B2 TiRu (Pm-3m), Nb substituting for Ru, 25% Nb | r2SCAN | D(E) averaged from about 0.4 eV below to about 0.4 eV above E_F 0.836 states/eV per atom